Formula, Case, Functional, Remark, "N 1s binding energy (referenced to the vacuum level of the adsorbate-free surface, calibrated to one measured line) [eV]", N 1s core-level shift with respect to the substrate line [eV]
"Si3N4(0001) (β phase, NH2: 6.0 nm⁻², NH: 6.0 nm⁻²)", "surface N atom (bonded to 2 H and Si, and to Cr of the adsorbate; donating an H bond to N; level with the adsorbate-free surface's top heavy atom) beside the adsorbed product of the step Cr(CO)6 → Cr(CO)5* + CO, θ = 0.67 nm⁻²", PBEsol ΔSCF on r2SCAN+rVV10 geometries, "its lab check passed, but had no case like this; the product may have lower forms", 402.40, 1.85